Task: estimate the r2SCAN+rVV10 result for an unsupported (010) thin film of β-phase (C2/m) Ga2O3 with a thickness of 7 cation layers (Miller indices referred to a 12.2 × 3.0 × 5.8 Å cell, clean surface) (remark: not checked against measurements; it may have no barrier to the lower form; only metastable; the k-mesh can miss a band edge).
Answer: electron affinity from the bulk band edge for the surface with the higher vacuum level 4.77 eV and bulk-based EA of the surface with the lower E_vac 4.58 eV

Task: estimate the r2SCAN+rVV10 result for a free-standing (-101) film of 8 cation layers cut from monoclinic (P21/c) ZrO2 (2×1 cell, bare) (remark: not checked against measurements; the k-mesh can miss a band edge).
Answer: mean electron affinity χ of the two faces, referenced to the bulk conduction band minimum 2.53 eV

Task: estimate the HSE06 on r2SCAN+rVV10 geometries result for an isolated slab with 4 metal-atom layers built from bulk P21/c HfO2 in the (001) orientation (uncovered surfaces) (remark: not checked against measurements; the k-mesh can miss a band edge).
Answer: mean electron affinity χ of the two faces, referenced to the bulk conduction band minimum 2.87 eV

Q: What does HSE06 on r2SCAN+rVV10 geometries give for a free-standing (101)-oriented anatase TiO2 film (I41/amd, 2 cation layers thick) (uncovered surfaces) (remark: not checked against measurements; the k-mesh can miss a band edge)?
A: The mean electron affinity χ of the two faces, referenced to the bulk conduction band minimum is 4.57 eV.

Q: What does one-shot HSE06 on r2SCAN+rVV10 orbitals and geometries give for a free-standing (011) film of 8 cation layers cut from polar orthorhombic (Pca21) Hf0.5Zr0.5O2 (polar axis c, Hf and Zr in alternate planes, with 2 H2O taken up on each face and 1 × (H⁺ taken off on the positive face and H⁺ added on the negative face) per 37 Å² cell) (remark: not checked against measurements; sensitive to the arrangement of H; the k-mesh can miss a band edge)?
A: The E_vac − E_CBM(bulk) at the positive polar face is 2.42 eV and the depth of the bulk conduction band minimum below the vacuum level of the negative polar face is 1.06 eV.

Q: What does r2SCAN+rVV10 give for a free-standing (01-12) film of 8 cation layers cut from α (corundum, R-3c) Al2O3 (indexed on a 4.8 × 4.8 × 13.0 Å cell, with 3 H2O taken up on each face per 24 Å² cell) (remark: not checked against measurements; some molecules are loosely bound and turn easily; sensitive to the arrangement of H; the k-mesh can miss a band edge)?
A: The mean electron affinity χ of the two faces, referenced to the bulk conduction band minimum is -0.90 eV.

Q: What does one-shot HSE06 on r2SCAN+rVV10 orbitals and geometries give for a free-standing wurtzite (P6_3mc) AlN(0001) slab with 6 cation layers ((2×2) cell, OH⁻(ads) on the (+) face, H⁺(ads) on the (−) face, 3 of each per 33 Å²) (remark: not checked against measurements; sensitive to the arrangement of H; the k-mesh can miss a band edge)?
A: The E_vac − E_CBM(bulk) at the positive polar face is 0.83 eV and the depth of the bulk conduction band minimum below the vacuum level of the negative polar face is -0.78 eV.

Task: estimate the one-shot HSE06 on r2SCAN+rVV10 orbitals and geometries result for a free-standing (100) film of 2 cation layers cut from cubic (fluorite, Fm-3m) CeO2 (bare) (remark: not checked against measurements; it may have no barrier to the lower form; one-shot gaps come out too wide in this compound; only metastable; the k-mesh can miss a band edge).
Answer: electron affinity from the bulk band edge for the surface with the higher vacuum level 2.77 eV and bulk-based EA of the surface with the lower E_vac 2.73 eV